Calculated properties

We ran LDA on wurtzite Al0.67Sc0.33N with Ga on 50% of the cation sites (stress-free, one quasi-random Ga24Sc16Al8N48 cell, single domain) (remark: not checked against measurements) and found that its piezoelectric constant e$_{33}$ is 2.00 C/m², its piezoelectric constant e$_{31}$ is -0.64 C/m², its piezoelectric constant e$_{15}$ is -0.28 C/m² and its e$_{31}$,eff of a substrate-clamped thin film is -1.82 C/m².
When wurtzite-type AlN with calcium substituted on 16.7% and titanium on 16.7% of the cation sites ((0001) film at +1% biaxial strain, one quasi-random Al32Ca8Ti8N48 cell, single domain) is calculated with LDA (remark: not checked against measurements), the piezoelectric constant e$_{33}$ is 1.99 C/m², the piezoelectric constant e$_{31}$ is -0.57 C/m², the piezoelectric constant e$_{15}$ is -0.26 C/m² and the e$_{31}$,eff of a substrate-clamped thin film is -1.70 C/m².